DFT results

DFT-r2SCAN predicts that magnesium thorium selenide (MgThSe3) in Cmcm has a hole mass (along c) of 0.20 m_e, a hole mass (along a) of 0.79 m_e and a hole mass (along b) of 1.0 m_e.
r2SCAN+U+rVV10 predicts that cesium tungsten chloride (Cs3W2Cl9) in P6_3/mmc has a hole mass (in the ab plane) of 3.7 m_e.
r2SCAN+U gives FeF2 in C2/m a hole mass (along b) of 17 m_e.
r2SCAN+rVV10 gives rubidium cadmium rhodium chloride (RbCdRhCl6) in P312 a hole mass (in the ab plane) of 6.4 m_e and a hole mass (along c) of 14 m_e.
r2SCAN+rVV10 predicts that C16H20N10O4S2Zn in P-1 has a hole mass (at 11° from [110]) of 5.5 m_e, a hole mass (at 21° from [1−10]) of 11 m_e and a hole mass (at 19° from the normal to the ab plane) of 17 m_e.
DFT-r2SCAN gives PuOF2 in C2/c a hole mass (at 3° from the normal to the ab plane) of 1.4 m_e, a hole mass (along b) of 7.0 m_e and a hole mass (at 3° from a) of 7.8 m_e.
DFT-r2SCAN gives LiTlPbF6 in P312 a hole mass (in the ab plane) of 1.6 m_e and a hole mass (along c) of 1.1 m_e.
DFT-r2SCAN gives CsNa2Cd2F7 in I4/mmm a hole mass (in the ab plane) of 0.77 m_e.
r2SCAN+rVV10 gives C14H26N4O8S in P1 a hole mass (at 8° from b) of 24 m_e.
r2SCAN+U predicts that RbFePaO4 in Imma has a hole mass (along b) of 12 m_e.
r2SCAN+rVV10 predicts that rubidium thallium chloride (Rb3Tl4Cl8) in C2/m has a hole mass (normal to the ab plane) of 11 m_e and a hole mass (along b) of 11 m_e.
r2SCAN+rVV10 gives CsKPdTe2 in Imm2 a hole mass (along b) of 0.32 m_e, a hole mass (along a) of 1.2 m_e and a hole mass (along c) of 2.5 m_e.
r2SCAN+rVV10 predicts that C10H15Cl in P-1 has a hole mass (at 10° from the normal to the ac plane) of 1.6 m_e, a hole mass (at 10° from a) of 2.9 m_e and a hole mass (at 2° from c) of 18 m_e.
r2SCAN+rVV10 predicts that RbSb2Se4 in P-1 has a hole mass (at 16° from [110]) of 0.64 m_e, a hole mass (at 8° from [1−10]) of 0.92 m_e and a hole mass (at 6° from c) of 2.0 m_e.
DFT-r2SCAN gives barium erbium sulfide (BaEr2S4) in Pnma a hole mass (along a) of 0.49 m_e, a hole mass (along c) of 1.8 m_e and a hole mass (along b) of 2.4 m_e.
DFT-r2SCAN gives KNpO2(CO3) in P6_3/mmc a hole mass (in the ab plane) of 39 m_e.
r2SCAN+rVV10 predicts that Nb2Br8Cl in P-1 has a hole mass (at 2° from [1−11]) of 0.57 m_e and a hole mass (at 6° from [1−1−1]) of 11 m_e.
r2SCAN+U predicts that barium iron hafnium oxide (Ba3Fe2HfO8) in P-3m1 has a hole mass (in the ab plane) of 30 m_e and a hole mass (along c) of 2.5 m_e.
r2SCAN+rVV10 predicts that Ba6RhP2Br3 in C2/m has a hole mass (at 9° from [10−1]) of 3.9 m_e, a hole mass (along b) of 7.4 m_e and a hole mass (at 7° from [101]) of 16 m_e.
DFT-r2SCAN predicts that rubidium dysprosium copper sulfide (Rb2Dy4Cu4S9) in C2/m has a hole mass (along b) of 0.69 m_e, a hole mass (at 18° from [10−1]) of 2.0 m_e and a hole mass (at 9° from [101]) of 2.6 m_e.
DFT-r2SCAN gives K2FeS2F in P-3m1 a hole mass (in the ab plane) of 1.9 m_e.
r2SCAN+rVV10 predicts that Ac4N2Se2S in C2/m has a hole mass (normal to the bc plane) of 0.41 m_e, a hole mass (along c) of 1.6 m_e and a hole mass (along b) of 2.2 m_e.
DFT-r2SCAN predicts that rhodium fluoride (RhF3) in C2/c has a hole mass (at 5° from the normal to the bc plane) of 1.8 m_e, a hole mass (at 5° from c) of 4.3 m_e and a hole mass (along b) of 5.0 m_e.
r2SCAN+U gives CoCrO4H2 in P-3m1 a hole mass (in the ab plane) of 5.1 m_e.
DFT-r2SCAN gives AgAsO2 in C2 a hole mass (at 5° from a) of 1.1 m_e, a hole mass (along b) of 1.7 m_e and a hole mass (at 5° from the normal to the ab plane) of 7.3 m_e.
r2SCAN+rVV10 predicts that C26H36Cd2N2S6 in P-1 has a hole mass (at 3° from [01−1]) of 3.0 m_e.
DFT-r2SCAN gives Cm2O2(SO4) in C2/c a hole mass (along c) of 2.5 m_e and a hole mass (along b) of 3.1 m_e.
r2SCAN+rVV10 predicts that barium strontium manganese telluride (BaSrMnTe3) in Pnma has a hole mass (along c) of 1.7 m_e, a hole mass (along a) of 2.1 m_e and a hole mass (along b) of 3.8 m_e.
DFT-r2SCAN gives RbNa2SbF6 in R3 a hole mass (in the ab plane) of 10 m_e and a hole mass (along c) of 6.9 m_e.
r2SCAN+rVV10 predicts that InSiPo in R-3m has a hole mass (in the ab plane) of 1.1 m_e and a hole mass (along c) of 0.14 m_e.
r2SCAN+rVV10 gives C4H7N7O4 in P-1 a hole mass (at 15° from a) of 4.3 m_e, a hole mass (at 23° from [1−10]) of 11 m_e and a hole mass (at 4° from the normal to the ab plane) of 31 m_e.
r2SCAN+rVV10 predicts that C16H16BrNO in P21 has a hole mass (along a) of 1.6 m_e and a hole mass (along b) of 26 m_e.